r2SCAN + SOC gives free carriers (electrons) in Ga4SnSb2Te (#121) (remark: The undoped crystal's own electrons and holes change the coefficient by 10 μV/K or more up to 10¹⁸ per cm³ at 600 K and up to 10¹⁹ at 900 K, and the second set's often at heavier doping and lower temperature too. Those values hang on the gap, and on giving electrons and holes the same relaxation time. r2SCAN usually makes a gap too narrow. HSE06 gives these bands a gap of 0.63 eV) a Seebeck coefficient S at T = 900 K and doping concentration 1e+18 cm⁻³ of -227 uV/K, a Seebeck coefficient S at T = 900 K and doping concentration 1e+19 cm⁻³ of -299 uV/K and a Seebeck coefficient S at T = 900 K and doping concentration 1e+20 cm⁻³ of -188 uV/K.

r2SCAN+rVV10 gives TiC2N6H12F6 (C2/m) a mean on-site force constant Φii of Ti of 504 N/m, a mean on-site force constant Φii of C of 994 N/m, a mean on-site force constant Φii of N of 892 N/m, a mean on-site force constant Φii of H of 270 N/m and a mean on-site force constant Φii of F of 122 N/m.

r2SCAN+rVV10 predicts that C5H4CoNO3P (P21/c) has a mean on-site force constant Φii of N of 643 N/m, a mean on-site force constant Φii of H of 232 N/m, a mean on-site force constant Φii of Co of 220 N/m, a mean on-site force constant Φii of C of 786 N/m, a mean on-site force constant Φii of P of 944 N/m and a mean on-site force constant Φii of O of 340 N/m.

DFT-r2SCAN gives Cs2ZrO3 (#63) a cv at 298 K of 0.317 kJ/(kg K).

DFT-r2SCAN predicts that AgMg2AlS4 (I-42m) has an average LO phonon energy of 50 meV.

DFT-r2SCAN gives YSc(AsO4)2 (I-4m2) (remark: without LO-TO splitting) a highest optical phonon frequency at Γ of 916 cm^-1.

HSE06 + SOC gives free carriers (electrons) in β-NbON a maximum PF/τ at 300 K of 14 ×10¹⁰ W/(m K² s), a maximum PF/τ at 600 K of 36 ×10¹⁰ W/(m K² s) and a maximum PF/τ at 900 K of 52 ×10¹⁰ W/(m K² s).

DFT-r2SCAN gives Sr2MgGe2O7 melilite a wavenumber of the most intense infrared band of 736 cm^-1, an IR intensity of the most intense mode of 930 km/mol, a combined IR intensity of all vibrational modes of 5821 km/mol and a highest polar longitudinal optical phonon frequency of 869 cm^-1.

HSE06 + SOC gives valence-band holes in NaBaBi (#189) a Seebeck coefficient S at T = 900 K and doping concentration 1e+18 cm⁻³ of -68 uV/K, a Seebeck coefficient S at T = 900 K and doping concentration 1e+19 cm⁻³ of 357 uV/K, a Seebeck coefficient S at T = 900 K and doping concentration 1e+20 cm⁻³ of 218 uV/K and a Seebeck coefficient S at T = 900 K and doping concentration 1e+21 cm⁻³ of 89 uV/K.

DFT-r2SCAN predicts that Sr2Ca2P2O (#139) has an electronic part of the relative permittivity (εel) of 6.38, a lattice contribution to the static dielectric constant of 13.1, a refractive index n of 2.53, a refractive index anisotropy (Δn) of 0.093, a reflectance in the transparent region below the gap of 0.187 and an αel of 25.2 Å³ per formula unit.

r2SCAN+U gives MgV2O5 (Cmcm) (at 300 K) a third-order force as a percentage of the second-order force for classical thermal displacements of 15, a 100 × τ_4ph⁻¹/τ_total⁻¹ for heat-carrying modes of 19 and a percentage contribution of tunneling to thermal conductivity of 7.

r2SCAN+rVV10 gives RbLuS2 (#166) (at a temperature of 300 K) a median free path of the heat carriers of 29 nm, a median group speed of heat-conducting phonon modes of 1.9 km s⁻¹ and a thermal-conductivity-weighted median phonon lifetime of 15 ps.

DFT-r2SCAN gives 2H-CuScO2 a binding energy Eb of the Frohlich hole polaron of 235 meV and an electron Fröhlich polaron binding energy of 97 meV.

DFT-r2SCAN predicts that Zr6GaBi2 (#189) has a plasma energy ħω_p of 1.8 eV, a Fermi velocity vF (rms) of 0.28 ×10⁶ m/s, a Fermi-level density of states g(EF) summed over spin of 0.37 per eV per atom, an electron–phonon coupling constant λ of 0.20, a transport EPC parameter of 0.19 and a λtr-weighted median phonon energy of 18 meV.

r2SCAN+rVV10 gives GdUH2I4 (P-6m2) (at 300 K) a κL of 5.5 W/m-K, an isotopically pure lattice thermal conductivity of 5.6 W/m-K, a lattice thermal conductivity κL for 100 nm grains of 3.6 W/m-K, a lattice thermal diffusivity (D_lat) of 4.6 mm²/s, a CV per unit volume of 1.20 MJ/(m³ K) and a heat-capacity-weighted anharmonic linewidth (% of frequency) of 1.3.

DFT-r2SCAN gives tremolite (Ca2Mg5Si8O22(OH)2) a vibrational free energy at 50 K of 102 meV atom⁻¹, a vibrational free energy at 100 K of 102 meV atom⁻¹, a vibrational free energy at 200 K of 97 meV atom⁻¹, a vibrational free energy at 298 K of 86 meV atom⁻¹, a vibrational free energy at 600 K of 22 meV atom⁻¹ and a vibrational free energy at 1000 K of -113 meV atom⁻¹.